| Crystal | Space group | System | Functional | Remark | Result |
|---|---|---|---|---|---|
| monoclinic ZrO2(-111) hydroxylated to 4.5 bridged OH groups/nm² | - | O atom (in C2H3O2; bonded to C; accepting 2 H bonds from O) of reacted acetic acid (split into C2H3O2 (on Zr) and H (on O)), coverage 0.75 per nm² | r²SCAN ΔSCF on r²SCAN+rVV10 geometries | not checked against measurements; other products may be lower | O 1s XPS chemical shift referenced to the O atom bonded to C in the free AcOH molecule -1.72 eV; initial-state O 1s chemical shift referenced to C-bonded O in the free AcOH molecule 0.09 eV; final-state contribution to the O 1s core-level shift relative to O bonded to C in gas-phase AcOH -1.81 eV |
| underdense amorphous InGaZnO4 of density 5.53 g/cm³ | - | Ga atom (bonded to 4 O; to 5 O without the defect; 2.55 Å from the defect) at an O vacancy holding one H (charge +1; as H on metal; the missing O was bonded to 1 In, 2 Ga and 1 Zn; nearest metals Ga at 1.7 Å, In at 2.5 Å, Ga at 2.6 Å, Zn at 2.7 Å and Ga at 3.4 Å) | LAK on r²SCAN geometries | such values missed their lab check; a learned potential made the glass | ⁷¹Ga quadrupole coupling C_Q (eQV_zz/h) -9.2 MHz |
| a-Si3N4 with an areal density of 4.3 per nm² for NH2 and 4.3 per nm² for NH | - | reaction RuO4 → RuO4* (in which the surface's Si-N bond parts) at a full inhibitor layer of butylamine (bound by BuNH2 → C4H11N*; 1.7 per nm²), less one molecule per cell,, 1.16 nm² cell | r²SCAN+rVV10 | not checked against measurements; a lower path may exist; from a constrained structure, not a true saddle; its edge-sharing tetrahedra may be unusually reactive; one patch of a glass that a learned potential made; the adsorbed precursor is ionized, so this holds only at about one per cell; the slab has a lower form | activation energy E_a referenced to the adsorbed state 2.49 eV |
| gas-phase reaction MoO2HBr → MoO2 + HBr | - | - | PBE0-D3(BJ) | not checked against measurements; the saddle lies below the separated products; the products need a change of spin | ΔH‡_298K for a single step 255.8 kJ mol⁻¹; one-step entropy change on activation at 298 K and 1 bar 19 J/(mol K) |
| platinum | Fm-3m, no. 225 | in shear on (111) along [-1-12], other stresses relaxed | r²SCAN | not checked against measurements; a lower, probably false magnetic state was set aside; approximate; only a few wavevectors were tested | true stress at the onset of the first instability (elastic) 2.53 GPa; engineering shear strain at the onset of instability 5.6 % |
| monoclinic hafnia | P21/c, no. 14 | point defect Be_Hf, net spin 1 μB at charge -1 and 0 μB at charge -2 | HSE | it has rearranged away from the named sites; one charge is never the lowest (negative U); such values missed their lab check | 1D effective phonon energy ħΩ, charge -1, -1/-2 CCD 28 meV; lattice relaxation energy in charge state -2, starting from the relaxed structure of charge state -1 1.50 eV; HR factor, q = -2, starting at the q = -1 geometry 41; 1D effective phonon energy ħΩ, charge -2, -1/-2 CCD 32 meV; 0 K emission peak width (FWHM) for capture of a CBM electron by the -1 charge state 0.60 eV |
| copper dialuminide | I4/mcm, no. 140 | (112) slab, outer planes as cut: Al/Al/Al2Cu2/Al at depths of 0.0/0.8/1.4/2.1 Å, axes: 6.0 × 6.0 × 4.9 Å | optB88-vdW//rev-vdW-DF2 | not checked against measurements | workfunction 4.31 eV |
| a-SiO2 with an OH site density of 4.1 sites/nm² | - | reaction O-[C3H9Si]* + Ru(acac)2(CO)2 → O-Ru(acac)(CO)2* + [C3H9Si]acac (Ru(acac)2(CO)2 = bis(acetylacetonato)dicarbonylruthenium) at a full inhibitor layer of (dimethylamino)trimethylsilane (bound by SiMe3(NMe2) + H* → SiC3H9* + C2H7N; 2.8 per nm²), 1.45 nm² cell, gas at 10 Pa | transition-state theory on optB88-vdW//r²SCAN+rVV10 | not checked against measurements; from a constrained structure, not a true saddle; one patch of a glass that a learned potential made; the final products' energy is unknown; the slab has a lower form; with estimated vibrations | log10 of the net rate per site in s⁻¹ at 150 °C, ignoring competing reactions -38.1; log10 of the net rate per site in s⁻¹ at 250 °C, ignoring competing reactions -31.6; log10 of the net rate per site in s⁻¹ at 350 °C, ignoring competing reactions -27.2 |
| AlH3(N(CH3)3) adsorbed on Al-terminated Al3Ta(110) precovered with 3.6 N(CH3)2 per nm² | - | 1.4 nm² cell | RPBE//rev-vdW-DF2 | the same calculation in rev-vdW-DF2 missed its lab check on clean surfaces; an adsorbed state may be short-lived | adsorption energy (negative values indicate binding) 0.33 eV |
| amorphous indium gallium zinc oxide with an atomic ratio of In:Ga:Zn = 2:1:1 | - | 99 O atoms, defect-free, quenched sample 3 | r²SCAN | not checked against measurements; a learned potential made the glass | mean O 1s core-level binding-energy shift for the 5 sites with 1 In, 1 Ga and 2 Zn nearest neighbors (initial state, relative to the mean of all O sites) 0.13 eV |
| the gas-phase ion-pair formation e⁻ + Ir(O)H2 → Ir(O)H⁺ + H⁻ + e⁻ | - | - | CCSD(T)//ωB97X-D3(BJ) | not checked against measurements; some of this molecule's thresholds have a large triples correction | thermochemical threshold at 0 K 11.56 eV |
| Al-O bond scission by aqueous H2PO4⁻ in Al(OH)2(H2O)-OSi(OH)3 (a model cluster for Al silicate) | - | 3 further explicit waters, etchant at 1 mol/L, a path on which the metal first binds the new group | ωB97M-V/SMD//B3LYP-D4 | this method missed its lab check; includes the metal's uptake of water; the metal may hold too few waters; forms with a further bridge, which can be much lower, were left out | E_elec(RC) rel. to isolated reactants -101.9 kJ mol⁻¹; TS1 electronic energy relative to infinitely separated reactants (Al-O bond forming, H transferring) -79.3 kJ mol⁻¹; electronic energy of INT1 (scissile bond intact, new group other than water bound to the metal) relative to the isolated reactants -126.1 kJ mol⁻¹; second-step (H transfer) transition-state electronic energy relative to the reactants at infinite separation -92.9 kJ mol⁻¹; electronic energy of the second intermediate (bond intact, new non-water ligand on the metal) relative to separated reactants -93.7 kJ mol⁻¹; third-step (Al–O bond scission) transition-state electronic energy relative to the reactants at infinite separation -85.1 kJ mol⁻¹ |
| gas-phase ion-pair formation e⁻ + InMe(SH) → InMe⁺ + SH⁻ + e⁻ | - | - | r²SCAN-D4//ωB97X-D3(BJ) | not checked against measurements | thermochemical threshold at 0 K 7.04 eV |
| the reaction TiBr3* → TiBr2* + Br* on Si-terminated TiSi(210) (axes b < c < a) | - | - | harmonic transition-state theory on rev-vdW-DF2 | this method missed its lab check on barriers | log10 of the rate constant of the forward reaction in s⁻¹ at 200 °C 7.5; log10 of the rate constant of the forward reaction in s⁻¹ at 300 °C 8.4; log10 of the rate constant of the forward reaction in s⁻¹ at 400 °C 9.0; log10 of the reverse rate constant in s⁻¹ at 300 °C, per site at unit coverages 12.0 |
| C2H2 on the 2×1 Si(100) surface, each dimer half OH- and half H-terminated, with the OH ends all on one side of the row | - | coverage 0.85 per nm², intact | HSE06-D3//r²SCAN+rVV10 | not checked against measurements; at best metastable, as a reacted form is lower in r2SCAN+rVV10 | E_ads (negative for stable adsorption) -0.37 eV |
| dissociation of adsorbed CH3NC(CH3)NC into adsorbed CH2NC(CH3)NC and H on Rh(111) | - | - | RPBE//rev-vdW-DF2 | - | activation energy (E_a) relative to the adsorbed reactant state 0.69 eV |
| adsorbed AlCl on Ru(0001) | - | - | optB88-vdW//rev-vdW-DF2 | the same calculation in rev-vdW-DF2 missed its lab check on binding energies | adsorption Gibbs free energy ΔG_ads(T, p) at T = 200 °C and p = 10 Pa, harmonic approximation -1.84 eV; adsorption Gibbs free energy ΔG_ads(T, p) at T = 300 °C and p = 10 Pa, harmonic approximation -1.61 eV; adsorption Gibbs free energy ΔG_ads(T, p) at T = 400 °C and p = 10 Pa, harmonic approximation -1.39 eV |
| Rb5Cd2Tl11 | Amm2 | r2SCAN structure, axes a < c < b | r²SCAN+SOC | - | Sharvin conductance per unit area through the (001) plane 0.0260 ×10¹⁵ S/m²; Sharvin conductance per unit area through the (100) plane 0.113 ×10¹⁵ S/m²; Sharvin conductance per unit area through the (010) plane 0.0263 ×10¹⁵ S/m²; Sharvin conductance per unit area through the (110) plane 0.108 ×10¹⁵ S/m²; Sharvin conductance per unit area through the (101) plane 0.105 ×10¹⁵ S/m²; Sharvin conductance per unit area through the (011) plane 0.0264 ×10¹⁵ S/m² |
| amorphous In-Ga-Zn oxide (In:Ga:Zn = 2:2:1) | - | Ga atom (bonded to 4 O at 1.79 to 1.99 Å), defect-free, quenched sample 7 | r²SCAN with semicore states | such values missed their lab check; a learned potential made the glass | ⁷¹Ga quadrupole coupling C_Q (eQV_zz/h) 32.7 MHz |
| Al(N(CH3)2)I on the Al/Sc-terminated Al3Sc(111) surface | - | - | rev-vdW-DF2 | - | d_min(Al_ads-Al_surf) 2.63 Å; nearest-neighbour Al_ads–Sc_surf distance 2.84 Å; nearest-neighbour N_ads–Sc_surf distance 2.36 Å; intra-adsorbate Al–N bond length 1.90 Å; intra-adsorbate C–N bond length 1.48 Å; intra-adsorbate Al–I bond length 2.52 Å |
| amorphous Ga-Zn oxide (Ga:Zn = 2:1) | - | Ga atom (bonded to 5 O; to 4 O without the defect; 3.80 Å from the defect) at interstitial H (charge -1; as H on metal; nearest metals Ga at 1.7 Å, Ga at 1.8 Å, Ga at 3.2 Å, Ga at 3.3 Å and Ga at 3.6 Å) | r²SCAN | not checked against measurements; a learned potential made the glass; usually not the lowest form at this charge; includes a lasting rearrangement of the glass; without the cell's charged background, about 0.2 eV higher per unit of positive charge; with the core hole its sign may differ | initial-state Ga 1s core-level shift (CLS) from the mean Ga binding energy in the defect-free film -0.42 eV; Ga 1s binding energy shift in the initial-state approximation, relative to the same atom without the defect 0.10 eV |
| Mo self-diffusion along the coincidence interface of Mo(110) with Si-terminated 3C-SiC(111) | - | matched at 6:5 surface cells, rotated by 19.5°, SiC strained by 2.3% and 0.2% | GGA-PBEsol | the same calculation in r2SCAN missed its lab check; an idealized interface | vacancy migration barrier along [-111] (Mo vacancy) 1.61 eV; vacancy migration barrier along [1-12] (Mo vacancy) 2.06 eV; molybdenum self-interstitial migration barrier, [-111] direction 0.40 eV; molybdenum self-interstitial migration barrier, [1-12] direction 0.51 eV |
| C dangling bond (backed by three Si) with added OH near the interface of SiO2 on the polar faces of 4H-SiC | - | 1.0 Å into the 4H-SiC from interface 2, the C face, (000-1), of 4H-SiC against SiO2 | HISS | one site in one model; the site was built around H, so may be tight; a lower structure may be missing; not checked against measurements | binding energy of OH at the defect relative to a free OH radical (positive if bound), same charge 0 before and after 3.00 eV; binding energy (positive if bound) relative to a free OH radical (Fermi level at the VBM of 4H-SiC) 3.00 eV; binding energy (positive if bound) relative to a free OH radical (Fermi level at mid-gap of 4H-SiC) 3.00 eV; binding energy (positive if bound) relative to a free OH radical (Fermi level at the CBM of 4H-SiC) 1.52 eV |
| amorphous indium-zinc oxide (1:2 In:Zn) | - | In atom (neighbours O at 2.13, 2.14, 2.16, 2.24, 2.28 and 2.29 Å; nearest metal Zn at 3.02 Å; 4.77 Å from the defect) at interstitial H (charge 0; as H on metal; nearest metals Zn at 1.7 Å, Zn at 1.8 Å, Zn at 2.5 Å, Zn at 3.1 Å and In at 3.3 Å) | r²SCAN | a learned potential made the glass; the structure isn't a minimum in HSE06; this method's Ga and In couplings were 30 to 70% too small in two measured radicals; the isotropic part lacks core polarization; this form is never the stable one in HSE06 | a_iso(¹¹⁵In) -54.2 MHz; smallest-magnitude principal value of the ¹¹⁵In hyperfine tensor -52.9 MHz; ¹¹⁵In A-tensor principal value (middle by absolute value) -54.5 MHz; ¹¹⁵In A-tensor principal value (largest by absolute value) -55.2 MHz |
| gas-phase dissociative electron attachment e⁻ + InMe2(NCO) → InMe2⁻ + NCO | - | - | r²SCAN-D4//ωB97X-D3(BJ) | not checked against measurements | thermochemical threshold at 0 K 2.85 eV |
| polar orthorhombic HfO2 (space group 29) with a cation-site Ti fraction of 9.38% | - | stress-free, one quasi-random Hf29Ti3O64 cell | HSE | not checked against measurements | average ion-clamped dielectric constant ε_∞ 4.53 |
| Al_i in amorphous Y2Si2O7 | - | Fermi level at mid-gap | r²SCAN+rVV10 on r²SCAN geometries | not checked against measurements; a learned potential made the glass | most stable charge state 3 e |
| AlN(10-10) terminated by Al–NH2 and N–H groups (one per surface Al and N, respectively) | - | reaction N-AlMeCl* + NH2 → N-AlCl(CH2)* + NH3 (hydrogen abstraction by a radical; following N-H* + AlMe2Cl → N-AlMeCl* + CH4; the grafted Al is bonded to one N and one NH2 of the surface), 0.93 nm² cell | transition-state theory on HSE06-D3(BJ)//r²SCAN+rVV10 | not checked against measurements | log10 of the reaction rate per free site (s⁻¹) from the gas phase at 1 Torr and 100 °C 3.0; log10 of the reaction rate per free site (s⁻¹) from the gas phase at 1 Torr and 200 °C 3.0; log10 of the reaction rate per free site (s⁻¹) from the gas phase at 1 Torr and 300 °C 3.0; log10 of the reaction rate per free site (s⁻¹) from the gas phase at 1 Torr and 400 °C 3.0; base-10 logarithm of the forward reaction rate constant (s⁻¹) from the adsorbed complex at 100 °C 9.3; base-10 logarithm of the forward reaction rate constant (s⁻¹) from the adsorbed complex at 200 °C 9.6 |
| diamond (carbon) | - | diffusion of interstitial Au, path: the lowest for long-range travel, charge -1 | HSE | the same calculation in r2SCAN missed its lab check | activation volume for migration (positive when the barrier increases with pressure) 1.1 Å3; lowest slope of migration energy vs. tensile biaxial strain in the (001) plane among hop orientations -108 meV/%; maximum ∂E_m/∂ε_biax over orientations, (001) plane, tensile strain positive -8 meV/%; smallest signed change in migration barrier per unit tensile strain over all orientations, uniaxial stress along [110] -437 meV/%; highest change in migration barrier per unit tensile strain over all orientations, uniaxial stress along [110] 379 meV/% |
| otherwise H-covered germanium(001)-2×1, strained by −3.0% in-plane | - | reaction Cl* + H* → HCl(g) (recombinative desorption) with one atom from each of two neighbouring top atoms that aren't dimerised (GeH-Cl and GeH-H), 2.41 nm² cell | transition-state theory on rev-vdW-DF2//r²SCAN+rVV10 | r2SCAN+rVV10 missed its lab check on barriers; a lower path may exist | log₁₀ of the first-order rate constant for barrier crossing at 300 °C, in s⁻¹ -0.4; log₁₀ of the first-order rate constant for barrier crossing at 400 °C, in s⁻¹ 1.6; log₁₀ of the first-order rate constant for barrier crossing at 500 °C, in s⁻¹ 3.1 |
| NH2/OH/NH-terminated amorphous Si2N2O (1.7, 3.4 and 3.4 groups/nm², respectively) | - | reaction O-H* + BCl3 → O-BCl2* + HCl, 1.18 nm² cell | rev-vdW-DF2//r²SCAN+rVV10 | r2SCAN+rVV10 missed its lab check on barriers; a lower path may exist; a proton moves first, over the path's highest saddle; its edge-sharing tetrahedra may be unusually reactive; one patch of a glass that a learned potential made; the slab has a lower form | transition-state energy (relative to the separated reactants, after a proton's move) -1.20 eV; transition-state energy of a proton's move on adsorption (relative to the separated reactants) -0.82 eV |
| clean RuAl(110) surface | - | Si atom (in C2H6Si; bonded to 2 C, and to 2 Ru of the surface) of reacted SiMe2Cl2 (split into C2H6Si (on Ru) and 2 × Cl (on Al and Ru)), coverage 1.00 per nm² | r²SCAN+rVV10 | other products may be lower | d(Si–C) 1.89 Å; distance from adsorbate Si to the bonded surface Ru atom 2.39 Å; z − z(top heavy atom of the adsorbate-free surface) 2.0 Å |